| Compound | System | Method | Highest harmonic wavenumber [cm-1] |
|---|---|---|---|
| [Hf(H2P2O7)(OH)2(H2O)4] in water | capped trigonal prismatic, singlet, ligand bound by 1 phosphoryl O, protonated at phosphoryl O ×2; ligand, in any protonation state: pyrophosphate | B3LYP-D4/C-PCM with no outer waters | 3844 |
| [CuF3(H2O)3] in water | octahedral, triplet | B3LYP-D4/C-PCM with no outer waters | 3796 |
| aqueous [Sb(C2H4NO2)(OH)5]⁻ | octahedral, singlet, ligand bound by 1 amine N; ligand, in any protonation state: glycinate | B3LYP-D4/C-PCM with no outer waters | 3775 |
| [Mo(HPO4)(H2O)5]⁺(aq) | octahedral, quartet, ligand bound by 1 phosphoryl O, protonated at phosphoryl O; ligand, in any protonation state: phosphate | B3LYP-D4/C-PCM with no outer waters | 3798 |